First-principles data

PBEsol on r²SCAN+rVV10 geometries predicts that perovskite-phase SrHfO3 with 2 erbium substituted for hafnium and 1 oxygen vacancy for every 8 formula units (lowest arrangement found, stress-free, space group Pm, pseudocubic axes a ≤ b ≤ c) (remark: not checked against measurements) has a mean Born dynamical charge of strontium in the a direction of 2.52 e, a site-averaged b-axis Born effective charge of strontium of 2.45 e, a mean cc component of the Born effective charge tensor of Sr of 2.48 e, a mean Born dynamical charge of hafnium in the a direction of 5.68 e, a site-averaged b-axis Born effective charge of hafnium of 5.53 e and a mean cc component of the Born effective charge tensor of Hf of 5.47 e.

PBEsol on r²SCAN+rVV10 geometries predicts that perovskite SrZrO3 with 1 Zr replaced by In and 1 O by F in a supercell of 8 formula units (lowest arrangement found, stress-free, space group P1, pseudocubic axes a ≤ b ≤ c) (remark: not checked against measurements) has a mean Born dynamical charge of strontium in the a direction of 2.50 e, a site-averaged b-axis Born effective charge of strontium of 2.50 e, a mean cc component of the Born effective charge tensor of Sr of 2.48 e, a mean Born dynamical charge of zirconium in the a direction of 5.83 e, a site-averaged b-axis Born effective charge of zirconium of 5.81 e and a mean cc component of the Born effective charge tensor of Zr of 5.70 e.

PBEsol on r²SCAN+rVV10 geometries predicts that rock-salt-structured SrO with Sr-site Mg substitution (1 in 16 f.u.) (stress-free, space group R3m, pseudocubic axes a ≤ b ≤ c) (remark: not checked against measurements) has a mean Born dynamical charge of strontium in the a direction of 2.44 e, a site-averaged b-axis Born effective charge of strontium of 2.44 e, a mean cc component of the Born effective charge tensor of Sr of 2.44 e, a mean Born dynamical charge of magnesium in the a direction of 2.10 e, a site-averaged b-axis Born effective charge of magnesium of 2.10 e and a mean cc component of the Born effective charge tensor of Mg of 2.10 e.